Simulation summary

compound	space group	case	functional	remark	result	lab value
Nb14FePt	P4/mmm	neutral Nb vacancy (site 3 of 5), 32-atom cell	r²SCAN	-	DOS within ~0.4 eV of E$_F$ 0.800 states/eV per atom	-
Ti$_2$NbRu$_6$Al$_3$	P$\bar{3}$m1, #164	-	PBEsol	-	elastic constant C$_{33}$ 374.2 GPa; elastic constant C$_{44}$ 101.7 GPa; Poisson's ratio (Hill) 0.308; speed of sound (longitudinal, polycrystalline) 6.535 km/s; S-wave velocity of the polycrystalline material 3.440 km/s; Debye characteristic temperature from elastic data 476.3 K	-
LaPb	I4$_1$/amd, #141	(001) surface, 22.1 Å thick film	LDA	-	work function Φ 3.17 eV	-
NbRh	Pmma, #51	(110) surface, 6.5 Å thick film	HSEsol	-	computed bandgap energy 0.00 eV	bulk NbRh (phase not stated): band gap = 0 eV (a metal, no gap)
CuBC$_4$N$_4$ (copper(I) tetracyanoborate)	P$\bar{4}$3m, #215	-	RS-DDH	-	computed largest gap near E$_F$ 6.183 eV; computed occupied-unoccupied gap 6.183 eV	-
Fe$_5$B$_2$Si	Fmmm, #69	Al$_{\mathrm{Si}}$, 1 out of 4	MACE-MPA-0 (machine-learned potential)	-	energy of substitution 0.82 eV	-
Cu3Al	P63/mmc	neutral Al-on-Cu antisite, 24-atom cell, Al-rich	PET-OMAD-S (machine-learned potential)	-	defect formation enthalpy ΔH$_f$ -0.39 eV	-
In$_3$Al$_2$Sb$_5$	R3m, #160	-	r²SCAN	-	formation enthalpy -0.24 eV/atom	-
ScZrIn	I4mm	(100) surface, 6.6 Å film	r2SCAN+D3(BJ)	-	specific surface energy 1.71 J m⁻²	-
Ba$_3$YSb$_3$	C2/c, #15	V$_{\mathrm{Sb}}^{×}$ (next to 6 Ba and 1 Y), 28 atoms per supercell, pure elements as reference	HSE06	doubtful: it includes the strain energy of another functional's geometry	defect formation enthalpy ΔH$_f$ 3.48 eV	-
Zr2Sn3S7Se3	Cm	-	LDA	-	effective mass of electrons 0.84 mₑ	-
AgCuAl2Te4	I-4	S substituting for Te, 1 in 16	r²SCAN	-	energy of substitution -0.70 eV	-
LaAg5	F-43m	neutral B interstitial, 24-atom cell	OFR2	-	DOS within ~0.4 eV of E$_F$ 0.471 states/eV per atom	-
LiLa$_2$TaO$_6$	R$\bar{3}$, #148	(11$\bar{2}$0) surface, 11.3 Å thick film	HISS+SOC	doubtful: the cells may differ in a second way, such as a distortion that only some of them made, so their differences needn't come from the stated change	computed bandgap energy 5.92 eV	-
Ti$_2$Rh$_6$B	Fm$\bar{3}$m, #225	(111) surface, 13.5 Å thick film	BLYP	-	work function Φ 4.61 eV	-
MnAlSi	Pnma, #62	V$_{\mathrm{Al}}^{×}$, 24-atom supercell	PBEsol	doubtful: the cell isn't fully relaxed	M$_{tot}$ per cell 2.875 μ_B; maximum spin magnetic moment on a single atom 0.595 μ_B	-
CaIrSn	P$\bar{6}$2m, #189	(10$\bar{1}$0) surface, 18.6 Å thick film	MACE-MPA-0 (machine-learned potential)	-	specific surface energy 0.96 J m⁻²	-
In$_4$Al$_2$B$_2$SbAs$_7$	Cm, #8	-	r²SCAN	-	mean atomic volume 23.8 Å³ per atom	-
Hf$_3$VS$_8$	P2/m, #10	v$_{\mathrm{S}}^{×}$ (site 2 of 4), 24 atoms per supercell, pure elements as reference	r2SCAN+D3(BJ)	doubtful	defect formation enthalpy ΔH$_f$ 4.09 eV	-
FePd5	-	(010) film, about 11 Å thick, with Ni for the outermost Pd	PBEsol	-	near-E$_F$ spin polarization -61.30 %; maximum spin magnetic moment on a single atom 3.089 μ_B	-
CrFe$_3$Sb$_4$	P$\bar{3}$m1, #164	(10$\bar{1}$0) surface, 6.8 Å thick film	PBEsol	-	work function Φ 4.63 eV	-
SrPd$_3$Au$_2$	P6/mmm, #191	-	LDA	-	DOS within ~0.4 eV of E$_F$ 0.610 states/eV per atom	-
ZrTiPt$_2$Si$_2$	Pmc2$_1$, #26	Zn$_{\mathrm{Pt}}$ (next to 2 Pt, 4 Si, 4 Ti and 2 Zr), 1 out of 8	HSE06	-	DOS within ~0.4 eV of E$_F$ 0.295 states/eV per atom	-
CaHgSn	P6$_3$mc, #186	-	MS-B86bl	doubtful: it includes the strain energy of another functional's geometry	formation enthalpy -0.62 eV/atom	-
Sn$_4$S$_3$SeTe$_4$	P3m1, #156	V$_{\mathrm{Te}}^{×}$ (site 1 of 4), 36 atoms per supercell, pure elements as reference	HSE06+D3(BJ)	doubtful: it includes the strain energy of another functional's geometry	defect formation enthalpy ΔH$_f$ 0.52 eV	-
TiAuAl	-	(11-20) film, about 11 Å thick	v2-sregTM	-	computed bandgap energy 0.00 eV	-
Fe$_{12}$Ir$_2$AlSn	P2/m, #10	-	r²SCAN	-	net magnetization 2.17 Bohr magnetons per atom	-
Na$_2$MnSnBr$_6$	R3, #146	Br$_{\mathrm{Sn}}^{×}$, 40-atom supercell	PBEsol	-	M$_{tot}$ per cell 17 μ_B; maximum spin magnetic moment on a single atom 4.333 μ_B	-
Sc$_3$Se$_2$S$_2$	C2/m, #12	(110) surface, 3.5 Å thick film	r²SCAN	doubtful: a missing or small moment may come from starting with too little spin, or none	DOS within ~0.2 eV of E$_F$ 0.740 states/eV per atom	-
Hf$_2$CSi	P6$_3$/mmc, #194	Ge$_{\mathrm{Si}}$, 1 out of 8	HSE06	-	DOS within ~0.4 eV of E$_F$ 0.300 states/eV per atom	-
Mg$_3$Y$_3$Ir$_2$Au	-	slab model of the (10$\bar{1}$0) surface, thickness t ≈ 13 Å (ordered-cell indices)	PBEsol	-	DOS within ~0.2 eV of E$_F$ 0.641 states/eV per atom	-
Y$_5$InGa$_2$	Fmmm, #69	-	PBEsol	-	DOS within ~0.4 eV of E$_F$ 1.044 states/eV per atom	-